amorphous InGaZnO4 of low density (4.75 g/cm³), O atom (bonded to 1 In, 1 Ga and 1 Zn; 2.78 Å from the defect) at an O vacancy holding one H (charge -1; as H on metal; the missing O was bonded to 2 In and 1 Ga; nearest metals Ga at 1.9 Å, In at 2.0 Å, In at 3.1 Å, Zn at 3.1 Å and In at 3.8 Å) | r2SCAN (remark: not checked against measurements; a learned potential made the glass; it may ionize in a larger cell; metals trap two of the electrons, and in HSE06 such forms are almost never as stable as charge +1; without the cell's charged background, about 0.2 eV higher per unit of positive charge; with the core hole its sign may differ) | initial-state O 1s binding-energy shift (relative to its element's mean in the defect-free film) 0.25 eV | initial-state O 1s binding-energy shift (relative to the same atom without the defect) 0.18 eV